Calculated properties

Calculations on Mg₄Zn₃O₇ (R3̄m, rhombohedral) (R3̄m site ordering, fraction of unlike pairs = 43%) with PBEsol yield a formation enthalpy of -2.21 eV/atom.